{"formula": "bare m-HfO2(-111)", "case": "band of the antisymmetric deformation of CH3 bonded to N (8 modes per cell) at the reacting site after the step SiMe2(NMe2)2 → SiMe2(NMe2)* + NMe2*, 1.3 nm² per periodic cell", "xc": "GGA-PBEsol", "remark": "not checked against measurements; the product may have lower forms; rough, from few k-points", "IR intensity per cell summed over both in-plane directions [km/mol]": 83}
{"formula": "Ir self-diffusion along the Σ5 (210)[001] symmetric tilt grain boundary in fcc Ir", "xc": "r²SCAN", "remark": "this method missed its lab check", "activation energy for diffusion along [001] (including any defect formation energy) [eV]": 2.66, "activation energy for diffusion along [1-20] (including any defect formation energy) [eV]": 2.93, "change in diffusion activation energy from bulk to boundary (direction of lowest activation energy) [eV]": -1.67}
{"formula": "IrO2", "sg": "P42/mnm", "case": "He trapped at a vacancy of O, He next to 5 O and 2 Ir", "xc": "PBEsol on rescaled r2SCAN geometries", "remark": "not checked against measurements", "ZPE-uncorrected E_bind(He_i–vacancy) with attraction taken as positive [eV]": 0.16, "energy released when the vacancy captures an interstitial He atom (positive if exothermic, with r²SCAN zero-point correction) [eV]": 0.17}
{"formula": "Ga-Zn-O in the amorphous phase (Ga:Zn at. ratio 1:5)", "case": "O atom (bonded to 1 Ga and 3 Zn; 3.68 Å from the defect) at an O vacancy holding one H (charge +1; as H on metal; the missing O was bonded to 1 Ga and 3 Zn; nearest metals Ga at 1.7 Å, Zn at 2.0 Å, Zn at 2.3 Å, Zn at 2.4 Å and Zn at 3.4 Å)", "xc": "r²SCAN", "remark": "such values missed their lab check; a learned potential made the glass", "C_Q(¹⁷O) [MHz]": 2.00, "asymmetry parameter η of the electric field gradient tensor": 0.37}
{"formula": "Ge-substituted InSb (F-43m, 6.25% Ge occupancy on the In site, 9.0×10²⁰ cm⁻³)", "case": "periodic doping, neutral charge state, lattice vectors held at pristine r2SCAN+rVV10 values, SOC off", "xc": "TASK on r2SCAN geometries", "remark": "not checked against measurements", "dopant-induced VB edge shift (host-core reference) [eV]": -0.062, "retained spectral weight at the valence band maximum (VBM) [%]": 98, "Ge share of the VB edge [%]": 0.7, "doping-induced conduction band edge shift (aligned at the host cores) [eV]": -0.375, "spectral weight retained by the conduction band edge [%]": 85, "germanium character of the conduction band edge [%]": 7.4}
{"formula": "the reactant complex of the gas-phase protolysis MoOCl3 + (CH3)2NNH2 → MoO(CH3N(CH3)NH)Cl2 + HCl", "case": "doublet", "xc": "PBE0-D3(BJ)//ωB97X-D3(BJ)", "remark": "not checked against measurements", "ΔH(298 K) relative to separated reactants [kJ mol⁻¹]": -132.9}
{"formula": "zinc-blende GaAs", "sg": "F-43m", "case": "Mo on Ga's site, in its lowest form at each charge", "xc": "HSE", "principal value of the isotropic elastic dipole tensor, P, for q = -1 and EF = E_VBM (positive = expansive) [eV]": 0.9}
{"formula": "β-Si3N4(0001) with 6.0 NH2/nm² and 6.0 NH/nm²", "case": "band of the N-H stretch of weakly hydrogen-bonded NH bonded to two Si (one mode per cell) at the reacting site after the step N-H* + Hf(OMe)4 → N-Hf(OMe)3* + MeOH, 1.5 nm² per periodic cell", "xc": "rev-vdW-DF2", "remark": "not checked against measurements; the product may have lower forms", "absolute IR intensity A per cell (E-field perpendicular to the surface) [km/mol]": 11}